First-principles data

When Fe2C (I4/mcm) is calculated with rev-vdW-DF2, the density of states within about 0.2 eV of the Fermi level is 0.922 states/eV per atom, the spin polarisation near the Fermi level is -31.31 % and the largest spin moment on one atom is 1.655 μB.